Computed values

Task: estimate the DFT (PBE) result for GeTiO4 (space group Cmmm).
Answer: lowest zone-center optical phonon frequency (negative if imaginary) 66.44 cm-1

Q: What does DFT (PBEsol) give for YNbO4 (space group Cmmm) (at 3 GPa)?
A: The lowest zone-center optical phonon frequency (negative if imaginary) is -162.5 cm-1.

Task: estimate the PET-OMAD-S (machine-learned potential) result for cubic Pd<sub>3</sub>Li (space group Pm-3m).
Answer: lowest zone-center optical phonon frequency (negative if imaginary) 150.6 cm-1

Task: estimate the DFT (PBE) result for a two-dimensional crystal of TlBr (+1.6% equibiaxial in-plane strain).
Answer: lowest zone-center optical phonon frequency (negative if imaginary) 23.24 cm-1

Task: estimate the DFT (PBE) result for orthorhombic TiSiO<sub>4</sub> (space group Cmmm) (biaxially strained by -1.6% in the (010) plane).
Answer: lowest zone-center optical phonon frequency (negative if imaginary) 147.3 cm-1

Task: estimate the SevenNet-0 (machine-learned potential) result for Pb2SnHfO6 (space group R3m).
Answer: lowest zone-center optical phonon frequency (negative if imaginary) -88.63 cm-1

Task: estimate the SevenNet-0 (machine-learned potential) result for trigonal Mg<sub>2</sub>ZnS<sub>3</sub> (space group P-3m1).
Answer: lowest zone-center optical phonon frequency (negative if imaginary) 78.12 cm-1

Q: What does MACE-MPA-0 (machine-learned potential) give for trigonal Pb<sub>2</sub>SeTe (space group P3m1) (at the lattice parameters of Hg<sub>2</sub>SeTe)?
A: The lowest zone-center optical phonon frequency (negative if imaginary) is 27.59 cm-1.

Task: estimate the PET-OMAD-S+D3(BJ) (machine-learned potential) result for trigonal H<sub>2</sub>CdO<sub>2</sub> (space group P-3m1) (biaxially strained by -1.6% in the (0001) plane).
Answer: lowest zone-center optical phonon frequency (negative if imaginary) 247.8 cm-1

Q: What does PET-OMat-S (machine-learned potential) give for rhombohedral NiAl (space group R-3m)?
A: The lowest zone-center optical phonon frequency (negative if imaginary) is 193.0 cm-1.

Q: What does DFT (PBE) give for zinc blende InAs ((110)-plane biaxial strain: +3%, cell clamped out of plane)?
A: The lowest zone-center optical phonon frequency (negative if imaginary) is 182.2 cm-1.

Task: estimate the PET-OMat-S (machine-learned potential) result for trigonal CdHgSSe (space group P3m1) (ε_[11-20] = -0.75%, uniaxial).
Answer: lowest zone-center optical phonon frequency (negative if imaginary) 31.90 cm-1

Q: What does r2SCAN meta-GGA give for cubic NbFe<sub>3</sub> (space group Fm-3m)?
A: The lowest zone-center optical phonon frequency (negative if imaginary) is 217.9 cm-1.

Q: What does SevenNet-l3i5 (machine-learned potential) give for chalcopyrite CuInSe<sub>2</sub> (space group I-42d) (P = 0.5 GPa)?
A: The lowest zone-center optical phonon frequency (negative if imaginary) is 52.88 cm-1.

Task: estimate the r²SCAN+D3(BJ) result for trigonal SnSi<sub>7</sub>C<sub>8</sub> (space group P3m1).
Answer: lowest zone-center optical phonon frequency (negative if imaginary) 81.48 cm-1, orientationally averaged electronic relative permittivity ε<sub>r</sub>,∞ 6.923, static refractive index n(0) averaged over directions 2.631 and double refraction (n<sub>e</sub> − n<sub>o</sub>) 0.082

Q: What does EAM (force field) give for rhombohedral CoTi<sub>2</sub>Al (space group R3m) (remark: doubtful: it relaxed to a cell whose proportions differ from the given one's by over 8%)?
A: The lowest zone-center optical phonon frequency (negative if imaginary) is 77.17 cm-1.

Q: What does PET-OMAD-S (machine-learned potential) give for Ag2Cd (space group I4/mmm) (-0.75% biaxial strain in the (001) plane)?
A: The lowest zone-center optical phonon frequency (negative if imaginary) is 125.4 cm-1.

Task: estimate the r2SCAN meta-GGA result for tetragonal Sc<sub>2</sub>InN<sub>3</sub> (space group P4/mmm) (under uniaxial strain of +4.5% in the [001] direction, other dimensions fixed).
Answer: lowest zone-center optical phonon frequency (negative if imaginary) 90.48 cm-1

Q: What does r2SCAN meta-GGA give for fluorite-type CoSi<sub>2</sub>?
A: The lowest zone-center optical phonon frequency (negative if imaginary) is 339.6 cm-1.

Q: What does MACE-MPA-0 (machine-learned potential) give for orthorhombic Ca<sub>6</sub>SiGeO<sub>2</sub> (space group Imm2)?
A: The lowest zone-center optical phonon frequency (negative if imaginary) is -41.19 cm-1.

Task: estimate the r2SCAN meta-GGA result for cubic Mg<sub>2</sub>Sn.
Answer: lowest zone-center optical phonon frequency (negative if imaginary) 194.6 cm-1

Task: estimate the GFN1-xTB (tight binding) result for Ge3Si (space group P-3m1) (+2% biaxial strain in the (11-20) plane).
Answer: lowest zone-center optical phonon frequency (negative if imaginary) 44.52 cm-1

Q: What does r²SCAN+rVV10 give for 1T-TiSe<sub>2</sub>?
A: The lowest zone-center optical phonon frequency (negative if imaginary) is 133.6 cm-1.

Q: What does DFT (PBEsol) give for tetragonal NbAs (space group I4<sub>1</sub>md)?
A: The lowest zone-center optical phonon frequency (negative if imaginary) is 149.9 cm-1.

Q: What does r2SCAN meta-GGA give for InSb-I (biaxially strained by +3% in the (001) plane)?
A: The lowest zone-center optical phonon frequency (negative if imaginary) is 166.4 cm-1.

Task: estimate the PET-OMat-S (machine-learned potential) result for a two-dimensional crystal of WMoS<sub>4</sub>.
Answer: lowest zone-center optical phonon frequency (negative if imaginary) 142.2 cm-1

Task: estimate the MACE-MPA-0 (machine-learned potential) result for cubic SnNbO<sub>3</sub> (space group Pm-3m).
Answer: lowest zone-center optical phonon frequency (negative if imaginary) 60.05 cm-1

Task: estimate the DFT (PBEsol) result for tetragonal WSi<sub>2</sub> (ε_[001] = +2%, uniaxial).
Answer: lowest zone-center optical phonon frequency (negative if imaginary) 262.2 cm-1

Task: estimate the PET-MAD-S 1.6 (machine-learned potential) result for hexagonal KCo<sub>2</sub>In<sub>9</sub> (space group P6/mmm).
Answer: lowest zone-center optical phonon frequency (negative if imaginary) 17.38 cm-1

Task: estimate the SevenNet-0 (machine-learned potential) result for Cu3Au2Ag3Sn4 (space group P2/m).
Answer: lowest zone-center optical phonon frequency (negative if imaginary) -48.90 cm-1

Task: estimate the PET-OMAD-S (machine-learned potential) result for cubic Li<sub>3</sub>BaGaTe<sub>4</sub> (space group P-43m) (at the lattice parameters of Li<sub>3</sub>SrGaTe<sub>4</sub>).
Answer: lowest zone-center optical phonon frequency (negative if imaginary) 46.26 cm-1

Q: What does PET-OMat-S (machine-learned potential) give for rhombohedral GeSi<sub>7</sub> (space group R3m) (at the lattice parameters of SnSi<sub>7</sub>)?
A: The lowest zone-center optical phonon frequency (negative if imaginary) is 82.49 cm-1.